DFT results

We ran LDA on Ni on the Cu site in Al₄CuPdY₂ (Amm2, No. 38) (1/4 substitution) and found that its electronic density of states near the Fermi level (within about 0.4 eV) is 0.380 states/eV per atom.
We ran HSE12s on Ta15Nb (Cmmm) and found that its electronic density of states near the Fermi level (within about 0.4 eV) is 1.143 states/eV per atom.
We ran PBEsol+DMFT on Ta on a lattice site in alpha-Fe (doped with 3.12% tantalum) and found that its maximum long-time d-shell magnetic moment in the paramagnetic phase is 1.827 μ_B and its max. instantaneous d moment is 2.360 μ_B.
When the Al₂Rh₃Fe (101) surface (P4/mmm, No. 123) (8.4 Å thick film) is calculated with N12, the electronic density of states near the Fermi level (within about 0.2 eV) is 0.648 states/eV per atom, the spin polarization P close to the Fermi level is -52.27 % and the largest single-site spin moment (m_max) is 3.046 μ_B.
We ran r2SCAN on the AlIn₂As₃ (100) surface (C2, No. 5) (6.3 Å thick film) and found that its surface energy γ is 0.72 J/m2.
When Bi on the Sb site in CuHf₅Sb₃ (P6₃/mcm, No. 193) (1/12 substitution) is calculated with HISS, the electronic density of states near the Fermi level (within about 0.4 eV) is 0.407 states/eV per atom.
When P on the C site (site 3 of 3) in V₃Ti₃C₅N (P4/mmm, No. 123) (1/20 substitution) is calculated with r2SCAN (remark: doubtful: the cells may be in different spin or electronic states, so their differences needn't come from the stated change), the unit-cell parameter a is 3.024 Å, the lattice parameter c is 12.72 Å and the change in average atomic volume is 2.712 %.
We ran PBEsol on Na₂RbP (Pmmn, No. 59) and found that its unit-cell parameter a is 4.938 Å, its lattice constant b is 6.590 Å, its lattice parameter c is 7.198 Å, its ρ is 2.303 g/cc, its average nearest-neighbour interatomic distance is 3.085 Å and its average distance d_avg from P to the 6 nearest atoms is 2.943 Å.
When rock-salt SnSe (Fm3̄m, No. 225) is calculated with r2SCAN, the unit-cell parameter a is 6.009 Å, the ρ is 6.052 g/cc, the average nearest-neighbour interatomic distance is 3.005 Å and the average distance d_avg from Se to the 6 nearest atoms is 3.005 Å. Experiment gives it a = 6.02 Å (cF8). Experiment gives SnSe (orthorhombic, Pnma) a density of 6.179 g/cm³ (300 K).
We ran TM on Cd substituting for Zn (site 1 of 2) in Sn3ZnO4 (Amm2) (1 in 4) (remark: doubtful: it includes the strain energy of another functional's geometry) and found that its energy of substitution is 0.20 eV.
When Pd₂RbCs₃Se₄ (Cm, No. 8) is calculated with r2SCAN, the shear sound speed (polycrystalline) is 1.467 km/s and the elastic Debye temperature θD is 154.2 K.
We ran r2SCAN on SnIn₂SiO₆ (P31m, No. 157) and found that its strong-absorption onset (α = 10 μm⁻¹) is 3.675 eV, its power reflection coefficient at 589 nm is 11.73 %, its 589 nm refractive index is 2.042, its extinction coefficient at 589 nm is 0.000, its 193 nm refractive index is 1.951 and its extinction coefficient at 193 nm is 0.686.
We ran rVV10 on a two-dimensional crystal of Nb₃S₄ (P3̄m1, No. 164) (2-layer slab) and found that its workfunction is 5.79 eV.
We ran HISS on the Al₃RhS₆ (112̄0) surface (R3̄, No. 148) (9.0 Å thick film) and found that its VBM depth below vacuum is 7.48 eV.
When FeV₅C₂ (Pmn2₁, No. 31) is calculated with r2SCAN, the volume is 10.5 A^3/atom.
When the ZnCd₃S₃Te (010) surface (Cm, No. 8) (8.3 Å thick film) is calculated with PBEsol, the VBM depth below vacuum is 5.82 eV.
We ran HSE06 on the AgGdMg (101̄0) surface (P6̄2m, No. 189) (13.2 Å thick film) (remark: not the ground state) and found that its workfunction is 3.09 eV.
We ran PBEsol on a (101) film of Ta3WMn2 (about 12 Å thick ({310} on the underlying cubic axes), with Co for the outermost Mn) and found that its workfunction is 4.35 eV.
When GaRu₂La₂ (C2/c, No. 15) is calculated with r2SCAN, the incompressibility is 84 GPa.
We ran r2SCAN on a neutral S vacancy (site 3 of 7) in Mg4Zn4S7Se (P3m1) (48-atom cell) and found that its mean outward NN displacement Δr around the defect is -0.309 Å and its maximum host-atom displacement is 0.568 Å.
We ran r2SCAN on the IrSiTe (100) surface (P2₁/c, No. 14) (17.3 Å thick film) and found that its electron affinity χ is 4.69 eV.
When Al₇Co₂Fe₂ (C2/m, No. 12) is calculated with PBEsol, the incompressibility is 144 GPa.
When the (100) surface of Cs2SnBrI3 (Immm) (14.4 Å film) is calculated with rMS-RPBEl, the VBM depth below vacuum is 4.39 eV.
When Cu₂AuTi (Fm3̄m, No. 225) is calculated with EAM (force field), the volume is 14.6 A^3/atom.
When P on the N site in Zr₅Ge₃N (P6₃/mcm, No. 193) (1/4 substitution) is calculated with HSE06, the energy of substitution is 1.25 eV.
When a neutral vacant Ga site (site 1 of 5) in Ga₇PdY₂ (P4mm, No. 99) (30 atoms/cell) is calculated with r2SCAN, the electronic density of states near the Fermi level (within about 0.4 eV) is 0.312 states/eV per atom.
When the Ni₄TiP₂ (001) surface (P4₂/mnm, No. 136) (7.0 Å thick film) is calculated with r2SCAN+rVV10, the surface energy γ is 2.39 J/m2.
When Br on the Se site (site 1 of 4) in 4H-NbSe₂ (1/24 substitution) is calculated with rev-vdW-DF2, the electronic density of states near the Fermi level (within about 0.4 eV) is 0.730 states/eV per atom.
We ran PBEsol on the Zn₆IrCa₂ (0001) surface (P3̄m1, No. 164) (17.9 Å thick film) and found that its surface energy γ is 1.06 J/m2.
When the Ni₂Ca (101̄0) surface (P6₃/mmc, No. 194) (8.6 Å thick film) is calculated with HSE03 (remark: doubtful: it includes the strain energy of another functional's geometry), the surface energy γ is 0.98 J/m2.
When Ag on the Pt site in Pt₄ThGe₁₂ (Im3̄, No. 204) (1/8 substitution) is calculated with optB88-vdW, the electronic density of states near the Fermi level (within about 0.4 eV) is 0.418 states/eV per atom.
When the (110) surface of Sr2P2O7 (C2/m) (5.7 Å film) is calculated with HSE12s, the electron affinity χ is 1.25 eV.